First-principles data

Crystal & Case & Functional & Remark & Overall reaction energy, normalised to the number of atoms removed [eV] \\
\hline
fluorinated m-HfO$_{2}$($\bar{1}$11) with 18.3 F/nm² & reaction Hf* + 4 F* + 3 CF3COOH(g) → Hf vacancy + HfF(CF3COO)3(g) + 3 HF(g) at a top Hf atom (originally bonded to 6 F; already out on the surface, 6.3 Å from its lattice site), reconstructed surface, 1.31 nm² cell & r2SCAN+rVV10 & this method missed its lab check on which materials etch; the surface has many rebuilt forms, and lower ones may exist; the surface is metastable, as it has a lower form & 3.04 \\